DFT results

Mg4SSe2Te (space group C2/m) by r²SCAN0 → calculated smallest direct gap 2.865 eV
NbO6SnTa (space group Cm) by HSE → calculated smallest direct gap 3.876 eV
SnC2O4 (space group C2/c) by rev-vdW-DF2 → calculated smallest direct gap 2.514 eV
Cs3O2S2Ta (space group Imm2) by HSE → calculated smallest direct gap 4.066 eV
1T-PtS2 (space group P-3m1), at 3 GPa by HSE06+D3(BJ) (remark: doubtful: the gap is so narrow that the bands may be crossed or inverted) → calculated smallest direct gap 1.163 eV
Mg3S2Se4Zn3 (space group Cm), uniaxial strain ∥ [010]: -1% by revPBE0 → calculated smallest direct gap 3.748 eV
Se2Te (space group C2/m), uniaxial strain ∥ [001]: +2% by HSE06+D3(BJ) → calculated smallest direct gap 0.652 eV, energy relative to the unstrained cell 1.809 meV/atom, uniaxial stress, positive in tension 1.197 GPa
KLiO (space group R3m) by HSEsol → calculated smallest direct gap 3.317 eV
PbSeSnTe3Zn2 (space group Pm) by r²SCAN+rVV10 → calculated smallest direct gap 0.793 eV
TaIrSi (space group F-43m), -4.5% uniaxial strain along [111] by HSE → calculated smallest direct gap 1.996 eV, energy relative to the unstrained cell 36.87 meV/atom, uniaxial stress, positive in tension -15.22 GPa
Br2CaCd (space group R-3m) by HISS → calculated smallest direct gap 2.505 eV
kesterite copper zinc germanium sulfide, (110) biaxial strain, ε_∥ = +3%, ε_⊥ = 0 by DFT-LDA → calculated smallest direct gap 0.440 eV; vs experimental value: unstrained Cu2ZnGeS4 (kesterite, I-4): band gap = 1.85 eV (direct)
Mg3STe2 (space group Cc), pressure: 1 GPa by GGA-PBEsol → calculated smallest direct gap 2.317 eV
SbSBr (antimony sulfobromide) (space group C2/m), pressure: 8 GPa by PBEsol+D3(BJ) → calculated smallest direct gap 1.221 eV; vs experimental value: SbSBr (Pnma) at ambient pressure: band gap = 2.2 eV (single crystal, photoconductivity spectrum)
AuCd2AlSe4 (space group I-42m) by LDA (VWN) (remark: doubtful: the gap is so narrow that the bands may be crossed or inverted) → calculated smallest direct gap 0.018 eV
Br6CaLi2Pb (space group R3) by HSE → calculated smallest direct gap 4.732 eV